Simulation summary

- hexagonal FeLi$_3$O$_7$Si$_2$ (space group P6$_3$): r²SCAN magnetic moment per atom 0.1 μ_B/atom
- monoclinic Fe$_5$Li$_5$Ni$_2$O$_{12}$ (space group C2): the RPA on the spins' coupling (on r2SCAN+U's orbitals) E$_{AFM}$ − E$_{FM}$ (RPA) -66 meV per magnetic atom
- antifluorite Na$_2$Se, (111) face: r2SCAN+rVV10 E$_{surf}$ 0.3 J m⁻²
- tetragonal Ga$_2$GeTe (space group I-42d): G0W0 with spin-orbit coupling calculated band gap E$_g$ 1.0 eV
- rhombohedral In$_2$Rh$_3$Sn$_2$ (space group R-3m): r²SCAN magnetic moment per atom 0.0 μ_B/atom
- orthorhombic Ba$_2$InS$_5$Sb (space group Pnma): r2SCAN+rVV10 bulk modulus B 33 GPa
- hexagonal Fe$_3$Ta$_4$ (space group P6/mmm): r2SCAN with spin-orbit coupling, self-consistent self-consistent r2SCAN magnetocrystalline anisotropy constant K -2.342 MJ/m³, MAE per magnetic atom (r2SCAN, self-consistent) -0.511 meV
- monoclinic C$_8$F$_{12}$PtS$_4$ (space group P2$_1$/c), (001) face: r2SCAN+D4 E$_{surf}$ 0.1 J m⁻²
- HfP2 (space group Pnma): the RPA on formation and cohesion (on r2SCAN's orbitals) E$_{coh}$ (RPA) 5.31 eV per atom, RPA-calculated E$_{form}$ -0.97 eV per atom
- cubic O$_6$Sc$_3$V (space group Ia-3): r2SCAN+U+rVV10 maximum magnetic moment on an individual atom 1.57 Bohr magnetons, net magnetization 0.00 T, E(lowest non-FM order) − E(FM) -1 meV per magnetic atom
- BaMnF4 (space group Cmc21): r2SCAN+U magnetic moment per atom 0.0 μ_B/atom
- rhombohedral Hf$_6$Zn$_7$ (space group R-3m): ab initio molecular dynamics (r2SCAN, at a learned potential's melting point) ρ$_{liq}$ at the calculated T$_m$ (AIMD) 10.17 g/cm3, average atomic diffusion coefficient in the melt at the calculated melting point (AIMD) 0.7 10⁻⁵ cm²/s, AIMD density of states at the Fermi level of the liquid at the calculated melting point 0.70 per eV and atom
- orthorhombic GeS (space group Cmcm): r2SCAN+rVV10 calculated density 4.33 g/cm3, energy above the convex hull of competing phases 88 meV atom⁻¹, cohesion energy 3.78 eV per atom [experiment: GeS (Pnma): cohesive energy 715 kJ/mol (heats of formation); GeS (amorphous): density 3.31 g/cm³]
- trigonal Al$_4$O$_9$V$_2$ (space group P-3c1): r2SCAN+U magnetic moment per atom 0.0 μ_B/atom
- cubic InTi$_2$V (space group Fm-3m), j: 0.2, double counting: fixed, bands: pbesol, kelvin: 600: PBEsol+DMFT at 600 K with J = 0.2 eV and a fixed double counting, paramagnetic E$_g$ (DMFT, paramagnetic) 0.0 eV, correlation-induced mass enhancement calculated with DMFT 1.28, DMFT-calculated electronic heat capacity coefficient per f.u. 18.6 mJ/(mol K²), largest dynamically screened local magnetic moment along a single axis in the paramagnetic phase (DMFT) 0.38 Bohr magnetons, largest instantaneous local magnetic moment along one axis from DMFT 1.62 Bohr magnetons
- tetragonal CaGe$_3$ (space group I4/mmm): r²SCAN shear modulus of elasticity 35 GPa, E 86 GPa
- triclinic Li$_3$O$_4$W (space group P-1): r²SCAN formation energy per atom -2.3 eV per atom
- rhombohedral F$_3$RbSr (space group R3c): r2SCAN+rVV10 volume per atom 20 Å³ per atom
- La2SnTe (space group C2/c), (24-1) surface: r2SCAN+rVV10 E$_{surf}$ 0.7 J m⁻²
- tetragonal Co$_4$Pt (space group I4/m), (231) face: r²SCAN E$_{surf}$ 2.2 J m⁻²
- Y2Fe5Ni3B2 (space group P6mm): r2SCAN+DMFT at 600 K with a fixed double counting proportion of states on the magnetic ions at the poorer edge of the DMFT band gap, defined as 0 if the gap is absent or set by a broad band 0.00 %
- LiPdBe4 (space group F-43m): r²SCAN calculated density 4.32 g/cm3, energy above the convex hull of competing phases 5 meV atom⁻¹, cohesion energy 3.76 eV per atom, density of states at the Fermi level 0.31 per eV per atom
- triclinic CuMgP2O7 (space group P-1): r2SCAN+U maximum magnetic moment on an individual atom 0.75 Bohr magnetons, net magnetization 0.00 T, E(lowest non-FM order) − E(FM) -6 meV per magnetic atom
- SiSeS (space group P21/c), scheme: MBD-FI, parts: layers: the tool for HSE06 with many-body dispersion exfoliation energy E$_{exf}$ at the HSE06 level with no vdW term -3.5 meV/Å²
- orthorhombic F$_4$FeK (space group Cmcm): r2SCAN+U formation energy per atom -2.8 eV per atom
- tetragonal MgSe$_2$Zn (space group I-42d): AFQMC on cohesion (against r2SCAN) cohesive energy correction ΔE$_{coh}$ from AFQMC 0.01 eV per atom
- tetragonal Cd$_2$GeP$_4$Sn (space group I-4): r2SCAN+rVV10 magnetic moment per atom 0.0 μ_B/atom
- Ca5Al2 (space group Ibam): r²SCAN volume per atom 32 Å³ per atom
- tetragonal BiHf$_2$ (space group I4/mmm), start: HSE06: G₀W₀@HSE06 with spin-orbit coupling classification margin from one-shot GW 0.00 eV, signed inversion gap at the G0W0 level (negative when bands are inverted) 0.00 eV
- B2 MnNi, (210) face: r²SCAN vacuum work function 4.2 eV
- orthorhombic Ir$_3$SiZn$_2$ (space group Cmmm), (132) face: r²SCAN E$_{surf}$ 1.9 J m⁻²
- tetragonal Be$_3$Mn (space group P4/mmm), (100) face: r²SCAN E$_{surf}$ 2.6 J m⁻²